With hybrid DFT (HSE06), we obtain for CuIn3Nd (space group #107) a density of states within about 0.2 eV of the Fermi level of 0.229 states/eV per atom, a spin polarisation near the Fermi level of 0.41 % and a largest spin moment on one atom of 3.093 μB.